r2SCAN predicts that H at an interstitial site in low-density amorphous InGaZnO₄, ρ = 4.75 g cm⁻³ (168-atom cell, configuration 8, Fermi energy at the conduction band edge, ½H₂ reference) (remark: a learned potential made the glass; not checked against measurements; includes a lasting rearrangement of the glass) has a formation energy of a hydroxyl with two nearby trapped electrons at the most stable site in charge state -1 of -0.05 eV.